Zr2InC MAX phase / r2SCAN / phonon-limited resistivity at 300 K 15.6 μΩ cm
BaPd2SnAs (I4/mmm) / r2SCAN / phonon-limited resistivity at 300 K 24.1 μΩ cm
TiV2C3 (P-3m1, #164) / PBEsol / phonon-limited resistivity at 300 K 37.2 μΩ cm
LiPd6Al (Fm-3m, #225) / r2SCAN / phonon-limited resistivity at 300 K 24.1 μΩ cm
Heusler Rh2CuSn / r2SCAN / phonon-limited resistivity at 300 K 4.8 μΩ cm
Nb2PdAl3 (P63/mmc, #194) / r2SCAN / phonon-limited resistivity at 300 K 16.9 μΩ cm
In3Se4 (R-3m) / PBEsol / phonon-limited resistivity at 300 K 55.4 μΩ cm
Hf2Zn (I4/mmm, #139) / r2SCAN / phonon-limited resistivity at 300 K 30.9 μΩ cm